Computed values

r2SCAN meta-GGA predicts that a (0 6 1)-oriented surface of orthorhombic Co3Al2B2 in Cmmm (terminated by B over Co) has a perpendicular relaxation of the outermost boron atoms away from the slab's central plane of -0.12 angstrom.
r2SCAN meta-GGA gives the (010) surface of monoclinic Dy2O3 in C2/m (ending in Dy2O3 over Dy2O3) a perpendicular relaxation of the outermost dysprosium atoms away from the slab's central plane of -0.12 angstrom.
r2SCAN meta-GGA predicts that a (1 0 0)-oriented surface of monoclinic Sc3AsTe in P2_1/m (terminated by Sc over Te) has a perpendicular relaxation of the outermost scandium atoms away from the slab's central plane of -0.44 angstrom.
r2SCAN meta-GGA predicts that a (1 0 0)-oriented surface of tetragonal Fe3S in I-4 (terminated by Fe over S, Fe, Fe and Fe) has a perpendicular relaxation of the outermost iron atoms away from the slab's central plane of -0.27 angstrom.
r2SCAN+rVV10 predicts that the (112) surface of LiNO3·3H2O in Cmcm (ending in O (out of NO3H) over H, NO2H (out of NO3H) and H) has a perpendicular relaxation of the outermost oxygen atoms away from the slab's central plane of -0.70 angstrom.
r2SCAN+rVV10 gives a (1 1 0)-oriented surface of tetragonal ordered Cd0.5Zn0.5Se in I-42d (terminated by Se over CdZn) a perpendicular relaxation of the outermost selenium atoms away from the slab's central plane of 0.17 angstrom.
r2SCAN meta-GGA gives a (1 0 0)-oriented surface of CsCl-type HoHg (terminated by a half layer of Hg over Ho) a perpendicular relaxation of the outermost mercury atoms away from the slab's central plane of -0.13 angstrom.
r2SCAN+rVV10 predicts that the (1-11) surface of C20H24N2O14Rb2 in P-1 (ending in H (out of HO2) over O (out of HO), half a plane of H, HO, H (out of HO), 2 O (out of HO2) and H) has a perpendicular relaxation of the outermost hydrogen atoms away from the slab's central plane of 0.21 angstrom.